Q: What does DFT (r2SCAN) give for an O atom (bonded to 2 In, 1 Ga and 1 Zn; 2.97 Å from the defect) at an O vacancy holding one H (charge -1; as H on metal; the missing O was bonded to 2 In and 2 Zn; nearest metals In at 2.0 Å, Zn at 2.0 Å, In at 2.1 Å, Zn at 2.3 Å and Ga at 3.4 Å) in amorphous 2:1:2 indium-gallium-zinc oxide (remark: not checked against measurements; a learned potential made the glass; it may ionize in a larger cell; metals trap two of the electrons, and in HSE06 such forms are almost never as stable as charge +1; without the cell's charged background, about 0.2 eV higher per unit of positive charge; with the core hole its sign may differ)?
A: The initial-state O 1s binding-energy shift (relative to its element's mean in the defect-free film) is 0.20 eV and the initial-state O 1s binding-energy shift (relative to the same atom without the defect) is -0.10 eV.

Task: estimate the rev-vdW-DF2 result for OH on Se's site in free-standing monolayer GeSe (puckered) (remark: one charge is never the lowest in HSE06 (negative U); such values missed their lab check).
Answer: transition level above valence band (+1/0) 0.60 eV, transition level below conduction band (+1/0) 0.59 eV, transition level relative to the vacuum level (+1/0) -4.11 eV, transition level above valence band (0/-1) 0.38 eV, transition level below conduction band (0/-1) 0.81 eV and transition level relative to the vacuum level (0/-1) -4.33 eV

Q: What does rev-vdW-DF2 give for the reaction Ni(acac)* → Ni(CH3C(O)CHC(CH2)O)* + H* on Al-terminated NiAl(100) (acac: acetylacetonate)?
A: The C-H distance in the transition state (breaking bond) is 1.65 Å, the magnitude of the transition state's imaginary frequency (rigid slab) is 900 cm-1, the net Bader charge on the adsorbate in the transition state is -4.43 e and the zero-point correction to the forward barrier is -0.18 eV.

Q: What does r2SCAN+rVV10 give for the ligand transfer O* + CF4 → O-CF3* + F*, which hands F to a top Sn atom (originally bonded to 5 O) on adsorbate-free rutile-type SnO2(110) (1.29 nm² slab cell) (remark: sensitive to the slab's thickness)?
A: The F-Sn distance at the transition state (a bond that the reaction forms) is 2.00 Å, the C-O distance at the transition state (a bond that the reaction forms) is 2.40 Å, the C-F distance at the transition state (a bond that the reaction breaks) is 2.23 Å and the lower bound on the transition state's imaginary frequency is 218 cm-1.

Q: What does r2SCAN+rVV10 give for a rearranged model of free-OH-bearing amorphous SiO2 with HCl adsorbed at an areal density of 2.8 nm⁻² (1.45 nm² slab cell) (remark: a rebuilt layer, which a real surface needn't reach; from a provisional projection; one patch of a glass that a learned potential made)?
A: The mean Cl-Si ICOHP (added Cl bonded to 1 Si) is -8.20 eV and the mean Cl-Si bond order ICOBI (added Cl bonded to 1 Si) is 0.90.

Q: What does one-shot HSE06 on r2SCAN+rVV10 orbitals and geometries give for a free-standing (001) film of 6 cation layers cut from antipolar orthorhombic (Pbca) ZrO2 (indexed on a 10.1 × 5.3 × 5.1 Å cell, with 2 × (O replaced by NH) on each face per 53 Å² cell) (remark: not checked against measurements)?
A: The surface energy (mean of both faces, relative to the crystal and free NH3 and H2O at 0 K) is 2.31 J/m², the energy relative to the bulk monoclinic (P21/c) phase and free NH3 and H2O at 0 K is 689.7 meV per cation and the energy of the crystal that it was cut from relative to the bulk monoclinic (P21/c) phase is 54.5 meV per cation.

Task: estimate the DFT (r2SCAN) result for Na on Cd's site at the Cd core of the Frank partial of interstitial type in CdTe [#216] (b = 1/3⟨111⟩, ξ = ⟨110⟩, SF plane (111), best core geometry from the search, supercell length 18.5 Å per defect along the line).
Answer: distance from Na to its nearest atom (at the core, charge +1) 3.05 Å, Löwdin charge of Na (at the core, charge +1) 0.66 e, distance of its best site from the core's centre (charge +1) 0.9 Å and excess Voronoi volume of its best site in the clean core (charge +1) -5.1 %

Task: estimate the PBEsol on rescaled r2SCAN geometries result for an isolated 1.3 nm thick (0001) slab of TaN [#187] (ordered array of 6.7 fluorine adatoms per nm² on the upper face of 9 atomic layers ending in tantalum on both sides) (remark: not checked against measurements).
Answer: adsorption energy per F atom (against ½ F2, negative if bound, without zero-point energy) -4.90 eV